First-principles data

* Co1 Mn1 O5 Sr2 in P4/mmm, +2.4% [001] uniaxial strain: revPBE net magnetic moment μ 0.67 μ_B/atom